First-principles data

scheelite-type HfGeO<sub>4</sub> by GGA-PBE -> formation enthalpy -2.53 eV/atom
Pd<sub>3</sub>Br<sub>2</sub>Cl<sub>4</sub> (space group P-1) by r2SCAN+rVV10 -> formation enthalpy -0.58 eV/atom
CuCoSe<sub>2</sub>Br<sub>4</sub> (space group Fdd2) by r2SCAN+rVV10 -> formation enthalpy -0.32 eV/atom
Mg<sub>2</sub>Co (space group I4/mcm) by GGA-PBE -> formation enthalpy 0.05 eV/atom